First-principles data

TiCu2Al [#99], (110) facet, 8.3 Å thin film; PBEsol; calculated E_gap: 0.00 eV
HfZrS4 [#164], P dopant on a S site (P_S) (site 2 of 4), sublattice concentration 1/24; PBE+D3(BJ); length of lattice vector a: 3.615 Å; unit-cell edge length c: 22.70 Å; average distance from the impurity site to the 3 nearest atoms: 2.557 Å; relative variation of the volume per atom: -1.095 %
VCr2AlO6 [R3]; PBE (remark: not the ground state); largest local magnetic moment (spin contribution): 2.437 μB
WGeSi [#107]; TPSS; D(E) averaged from about 0.4 eV below to about 0.4 eV above E_F: 0.197 states/eV per atom
Cd5STe4 [R3m]; PBE; length of lattice vector a: 4.593 Å; unit-cell edge length c: 56.23 Å; ρ: 5.355 g/cm^3; nearest-neighbor distance averaged over all atoms: 2.777 Å; shortest nearest-neighbor distance: 2.570 Å
InGaPAs [#8], neutral As vacancy (V_As) (next to 1 Ga and 3 In), 36 atoms per supercell; PBE; mean radial displacement of the defect's first coordination shell (positive outward): -0.313 Å; maximum host-atom displacement Δr_max: 0.613 Å
TaNbN [#156], neutral interstitial H (H_i), 27 atoms per supercell, pure elements as reference; PET-OMat-S (machine-learned potential); E_form: 0.07 eV
TaW [#65]; WC; D(E) averaged from about 0.2 eV below to about 0.2 eV above E_F: 0.744 states/eV per atom; Fermi-surface average of v_F: 6.443 10⁵ m/s
PtNi3 [C2/m], (100) surface, 8.5 Å film; PBE; work function Φ: 5.22 eV
In2GeSiO7 [#8], N dopant on an O site (N_O) (site 3 of 5), sublattice concentration 1/21; HSE06@PBE (remark: doubtful); calculated largest gap near E_F: 2.438 eV
Cd2Hg3SeTe4 [#44], (100) facet, 6.8 Å thin film; LAK (remark: doubtful: it includes the strain energy of another functional's geometry); surface energy γ: 0.22 J m⁻²
Ta3Nb3CN5 [#6]; r2SCAN; ρ: 10.82 g/cm^3; nearest-neighbor distance averaged over all atoms: 2.085 Å; length of lattice vector a: 5.217 Å; b lattice parameter: 2.916 Å; unit-cell edge length c: 9.115 Å; conventional unit-cell parameter β: 90.04 deg
RbLiS [#129], (100) facet, 8.7 Å thin film; PBEsol; surface energy γ: 0.41 J m⁻²
Au3AgIn [#156], (11-20) facet, 9.2 Å thin film; LDA; work function Φ: 4.92 eV
SnSSe, neutral Sn vacancy (V_Sn) (next to 2 S and 4 Se) in a sheet, 27 atoms per supercell; PBE; calculated largest gap near E_F: 0.862 eV; calculated HOMO-LUMO gap: 0.862 eV
SnGe4Si [P3m1]; optB86b-vdW; D(E) averaged from about 0.4 eV below to about 0.4 eV above E_F: 0.080 states/eV per atom
PdNi3 [Pmmm], (110) surface, 6.2 Å film; LDA; D(E) averaged from about 0.2 eV below to about 0.2 eV above E_F: 1.911 states/eV per atom; spin polarization around the Fermi energy: -80.32 %; largest local magnetic moment (spin contribution): 0.770 μB
chalcopyrite silver indium diselenide [#122], (110) facet, 8.8 Å thin film; PET-OMat-S (machine-learned potential); surface energy γ: 0.26 J m⁻²
AlInSb2 [P-4m2]; PBE; ρ: 4.835 g/cm^3; nearest-neighbor distance averaged over all atoms: 2.749 Å; mean In–neighbor distance (4 nearest neighbors): 2.848 Å; mean Al–neighbor distance (4 nearest neighbors): 2.716 Å
SnSi3 [P3m1], (11-20) surface, 10.1 Å film, hydrogen-capped; r2SCAN; IP: 4.71 eV
In2CS [R3m]; PBE; arithmetic mean of the Voigt and Reuss shear moduli: 28.55 GPa; E_VRH: 74.70 GPa; C11: 126.0 GPa; C12: 55.49 GPa; C13: 29.14 GPa; C33: 110.3 GPa
B20 manganese silicide, Zn dopant on a Si site (Zn_Si), with 6.25% zinc; PBEsol; D(E) averaged from about 0.4 eV below to about 0.4 eV above E_F: 0.772 states/eV per atom; spin polarization around the Fermi energy: -18.34 %; net spin magnetization integrated over the cell: 16.27 μB; largest local magnetic moment (spin contribution): 1.368 μB
tetragonal germanium oxide, Ti dopant on a Ge site (Ti_Ge), sublattice concentration 1/8; SevenNet-0 (machine-learned potential); substitution energy: -3.88 eV
wurtzite cadmium(II) selenide [#186], (11-20) facet, 10.8 Å thin film; PBEsol; nearest-neighbor distance averaged over all atoms: 2.598 Å; height difference between the highest and lowest nuclei in the film: 8.952 Å; shortest nearest-neighbor distance: 2.558 Å